According to DFT (r2SCAN), a Cd-on-In substitution in InGaF6 (space group No. 148) (1 in 4) has an average distance from the dopant site to its 6 nearest neighbors of 2.146 angstrom.

At the hybrid DFT (HSE06) level, an Al-on-vanadium substitution in TiVO4 (space group No. 29) (1 in 8) shows an average distance from the dopant site to its 6 nearest neighbors of 1.906 angstrom.

According to DFT (r2SCAN), a Cd-on-Ti substitution in Ti4O5 (space group No. 87) (1 in 16) has an average distance from the dopant site to its 6 nearest neighbors of 2.212 angstrom.

According to DFT (r2SCAN), a Sb-on-W substitution (site 2 of 3) in V2W3N5 (space group No. 8) (1 in 9) has an average distance from the dopant site to its 6 nearest neighbors of 2.720 angstrom and a ΔV_atom/V_atom of 9.051 %.

According to DFT (r2SCAN), F substituting for C (6-fold site) in rhombohedral Al4C3 (space group R-3m) (1 in 21) (remark: doubtful: a label or description may not fit the structure that was computed) has an average distance from the dopant site to its 6 nearest neighbors of 2.358 angstrom.

At the DFT-PBEsol level, a S-on-Sb substitution (6-fold site) in super-Cmcm InSb (1 in 12) (remark: doubtful: the cell, or its vacuum, may be too small for this result) shows an average distance from the dopant site to its 6 nearest neighbors of 2.933 angstrom.

At the hybrid DFT (HSE06) level, a Sb-on-Bi substitution (site 2 of 2) in SrBi2ZrO6 (space group No. 146) (1 in 8) (remark: doubtful: the result may have an error that comes from the set-up or the analysis) shows an average distance from the dopant site to its 6 nearest neighbors of 2.509 angstrom.

According to DFT-PBEsol, Al substituting for Pb (site 3 of 3) in Pb3Cd4S5Se2 (space group P1) (1 in 6) (remark: doubtful: a label or description may not fit the structure that was computed) has an average distance from the dopant site to its 6 nearest neighbors of 2.738 angstrom.